Within r²SCAN, the recoil ejection of Cl from the surface of initially bare cubic TaN(100), then modified (added Cl: 2.6 per nm²) (T = 0 K, cell area A = 0.77 nm², outward recoil ⊥ surface, outermost Cl bound to 1 surface Ta) is found to have an initial length of the Cl–Ta bond to the surface of 2.40 angstrom, a pre-kick Bader charge of the kicked Cl of -0.66 e and a pre-recoil average Bader net charge of the tantalum atoms bonded to it of 2.06 e.